a film of I4/mcm Ta2Si(211) on Pmn21 Cu2ZnSiS4(110) was studied in r²SCAN+rVV10 with HSE06 band edges (remark: this method failed a lab check: a barrier's change between two metals on one substrate), where its ΦBn equals 1.59 eV and its ΦBp equals 1.11 eV. Within r²SCAN+rVV10 with HSE06 band edges, P63/mmc NbSe2(0001) on Cc Cu2SnS3(010) (remark: this method failed a lab check: a barrier's change between two metals on one substrate) is found to have a ΦBn of 0.0535 eV and a ΦBp of 0.549 eV. Within r²SCAN+rVV10 with HSE06 band edges, a film of Fm-3m TaC(100) on C2/m Sc2Si2O7(010) (remark: this method failed a lab check: a barrier's change between two metals on one substrate) is found to have a ΦBn of 1.80 eV and a ΦBp of 4.59 eV. Within r²SCAN with hybrid band edges, the amorphous Hf2Tm2O7/4H-SiC heterojunction (remark: a learned potential made the glass; this method failed a lab check: barrier for electrons; 4f levels left out) is found to have a CBO (Hf2Tm2O7 relative to 4H-SiC) of 0.545 eV. Within r²SCAN+rVV10 with HSE06 band edges, a film of I4/mmm In(101) on F-43m InAs(111)A (remark: this method failed a lab check: a barrier's change between two metals on one substrate) is found to have a ΦBn of -0.161 eV and a ΦBp of 0.452 eV. Within r²SCAN+rVV10 with HSE06 band edges, P4/mmm FePt(001) on F-43m GaSb(100) (remark: this method failed a lab check: a barrier's change between two metals on one substrate) is found to have a ΦBn of 0.631 eV and a ΦBp of -0.0162 eV. Within r²SCAN+rVV10 with HSE06 band edges, Pm-3m TiTc(100) on Pnma SrCO3(001) (remark: this method failed a lab check: a barrier's change between two metals on one substrate) is found to have a ΦBn of 1.29 eV and a ΦBp of 5.11 eV. Within r²SCAN+rVV10 with HSE06 band edges, a film of Fm-3m Pt(100) on P42/mbc PdSe(001) (remark: this method failed a lab check: a barrier's change between two metals on one substrate) is found to have a ΦBn of 0.182 eV and a ΦBp of 0.727 eV. Within r²SCAN+rVV10 with HSE06 band edges, a film of Fm-3m Co2FeAl(110) on Pm-3m SrTiO3(110) (remark: this method failed a lab check: a barrier's change between two metals on one substrate) is found to have a ΦBn of 0.197 eV and a ΦBp of 3.14 eV. Within r²SCAN+rVV10 with HSE06 band edges, a PdBi2 contact to 1L SnS2 (remark: this method failed a lab check: a barrier's change between two contacts, against spectra) is found to have a ΦBn of 0.191 eV and a ΦBp of 2.27 eV. Within r²SCAN+rVV10 with HSE06 band edges, a NbSe2 contact to 1L SnSe2 (remark: this method failed a lab check: a barrier's change between two contacts, against spectra) is found to have a ΦBn of 0.623 eV and a ΦBp of 0.812 eV. Fm-3m Au(111) on P-3m1 Ba5Nb4O15(0001) was studied in r²SCAN+rVV10 with HSE06 band edges (remark: this method failed a lab check: a barrier's change between two metals on one substrate), where its ΦBn equals 1.66 eV and its ΦBp equals 2.44 eV. a film of Cmcm TaB(010) on Fm-3m ScN(100) was studied in r²SCAN+rVV10 with HSE06 band edges (remark: this method failed a lab check: a barrier's change between two metals on one substrate), where its ΦBn equals 0.187 eV and its ΦBp equals 0.737 eV. Within r²SCAN+rVV10 with HSE06 band edges, a film of Fm-3m TaC(100) on P-3m1 HfSe2(0001) (remark: this method failed a lab check: a barrier's change between two metals on one substrate) is found to have a ΦBn of 0.168 eV and a ΦBp of 0.831 eV. an Au(111) contact to 1L TiS3 was studied in r²SCAN+rVV10 with HSE06 band edges (remark: this method failed a lab check: a barrier's change between two contacts, against spectra), where its ΦBn equals 0.282 eV and its ΦBp equals 0.833 eV. Within r²SCAN+rVV10 with HSE06 band edges, a film of Im-3m Fe(110) on F-43m AlSb(110) (remark: this method failed a lab check: a barrier's change between two metals on one substrate) is found to have a ΦBn of 0.826 eV and a ΦBp of 0.728 eV.